Simulation summary

crystal, symmetry, method, result, experimental value
Rb₂ZrSiO₅, "Pnma, #62", r2SCAN, electron effective mass mn* (density of states) 3.0 m0; effective density of states in the conduction band at 300 K 1.3e+20 cm⁻³; E_CB2 − E_CB1 0.00 eV; mh* 2.5 m0; mh* (DOS) 6.2 m0; effective density of states at the valence band edge at 300 K 3.9e+20 cm⁻³, -
NaNF, "P2₁/c, #14", r2SCAN, electron effective mass mn* (density of states) 5.3 m0; effective density of states in the conduction band at 300 K 3e+20 cm⁻³; E_CB2 − E_CB1 0.41 eV; mh* 5.3 m0; mh* (DOS) 9.1 m0; effective density of states at the valence band edge at 300 K 6.9e+20 cm⁻³, -
Cs6Au2H3Cl, C2/m, r2SCAN+rVV10, electron effective mass mn* (density of states) 0.92 m0; effective density of states in the conduction band at 300 K 2.2e+19 cm⁻³; E_CB2 − E_CB1 0.63 eV; mh* 1.0 m0; mh* (DOS) 0.90 m0; effective density of states at the valence band edge at 300 K 2.2e+19 cm⁻³, -
Tl₂Zn₃RuF₁₂, "R3̄m, #166", r2SCAN, electron effective mass mn* (density of states) 13 m0; effective density of states in the conduction band at 300 K 1.1e+21 cm⁻³; E(next same-spin CB) − E(lowest CB) 0.00 eV; energy of the opposite-spin conduction band minimum above the CBM 1.82 eV; mh* (DOS) 15 m0; effective density of states at the valence band edge at 300 K 1.5e+21 cm⁻³, -
BaGeB₂S₆, "P1, #1", r2SCAN, electron effective mass mn* (density of states) 3.0 m0; effective density of states in the conduction band at 300 K 1.3e+20 cm⁻³; E_CB2 − E_CB1 0.31 eV; mh* 2.4 m0; mh* (DOS) 6.2 m0; effective density of states at the valence band edge at 300 K 3.9e+20 cm⁻³, -
Rb₂Ca₂BiP, "P4mm, #99", r2SCAN+rVV10, electron effective mass mn* (density of states) 0.24 m0; effective density of states in the conduction band at 300 K 2.9e+18 cm⁻³; E_CB2 − E_CB1 0.82 eV; mh* 1.9 m0; mh* (DOS) 12 m0; effective density of states at the valence band edge at 300 K 1e+21 cm⁻³, -
Ti₂Ru₃As₂, "R3m, #160", r2SCAN, electron effective mass mn* (density of states) 2.1 m0; effective density of states in the conduction band at 300 K 7.4e+19 cm⁻³; E_CB2 − E_CB1 0.35 eV; mh* 0.45 m0; mh* (DOS) 0.86 m0; effective density of states at the valence band edge at 300 K 2e+19 cm⁻³, -
Na₂Fe₂Cl₇, "P2₁, #4", r2SCAN+U+rVV10, electron effective mass mn* (density of states) 15 m0; effective density of states in the conduction band at 300 K 1.5e+21 cm⁻³; E(next same-spin CB) − E(lowest CB) 0.00 eV; energy of the opposite-spin conduction band minimum above the CBM 2.01 eV; mh* (DOS) 21 m0; effective density of states at the valence band edge at 300 K 2.3e+21 cm⁻³, -
Ag3SF, P21/c, r2SCAN, electron effective mass mn* (density of states) 0.72 m0; effective density of states in the conduction band at 300 K 1.5e+19 cm⁻³; E_CB2 − E_CB1 1.08 eV; mh* 1.0 m0; mh* (DOS) 1.3 m0; effective density of states at the valence band edge at 300 K 3.6e+19 cm⁻³, -
CaMg₅S₆, "C2/m, #12", r2SCAN, electron effective mass mn* (density of states) 0.75 m0; effective density of states in the conduction band at 300 K 1.6e+19 cm⁻³; E_CB2 − E_CB1 0.22 eV; mh* 1.1 m0; mh* (DOS) 1.9 m0; effective density of states at the valence band edge at 300 K 6.4e+19 cm⁻³, -
LiTlZnTe₂, "C2/m, #12", r2SCAN+rVV10, electron effective mass mn* (density of states) 1.3 m0; effective density of states in the conduction band at 300 K 3.7e+19 cm⁻³; E_CB2 − E_CB1 0.44 eV; mh* 0.85 m0; mh* (DOS) 2.9 m0; effective density of states at the valence band edge at 300 K 1.2e+20 cm⁻³, -
C₁₁H₉Cl₂NO₅, "P1̄, #2", r2SCAN+rVV10, electron effective mass mn* (density of states) 11 m0; effective density of states in the conduction band at 300 K 9.5e+20 cm⁻³; E_CB2 − E_CB1 0.23 eV; mh* 17 m0; mh* (DOS) 11 m0; effective density of states at the valence band edge at 300 K 9.8e+20 cm⁻³, -
Rb2MgCdF6, Fm-3m, r2SCAN, electron effective mass mn* (density of states) 0.54 m0; effective density of states in the conduction band at 300 K 1e+19 cm⁻³; E_CB2 − E_CB1 3.80 eV; mh* 19 m0; mh* (DOS) 42 m0; effective density of states at the valence band edge at 300 K 6.7e+21 cm⁻³, -
CdS, "P4₂/mnm, #136", r2SCAN+rVV10, electron effective mass mn* (density of states) 0.17 m0; effective density of states in the conduction band at 300 K 1.8e+18 cm⁻³; E_CB2 − E_CB1 1.79 eV; mh* 1.4 m0; mh* (DOS) 2.6 m0; effective density of states at the valence band edge at 300 K 1.1e+20 cm⁻³, CdS (P63mc): hole mass = 0.8 m_e (density-of-states)
C₁₇H₁₃ClFNO₃, "P1̄, #2", r2SCAN+rVV10, electron effective mass mn* (density of states) 9.5 m0; effective density of states in the conduction band at 300 K 7.4e+20 cm⁻³; E_CB2 − E_CB1 0.04 eV; mh* 13 m0; mh* (DOS) 7.6 m0; effective density of states at the valence band edge at 300 K 5.3e+20 cm⁻³, -
Mn₂ZrF₈, "C2/m, #12", r2SCAN+U, electron effective mass mn* (density of states) 6.2 m0; effective density of states in the conduction band at 300 K 3.9e+20 cm⁻³; E(next same-spin CB) − E(lowest CB) 0.01 eV; mh* 39 m0; mh* (DOS) 18 m0; effective density of states at the valence band edge at 300 K 2e+21 cm⁻³, -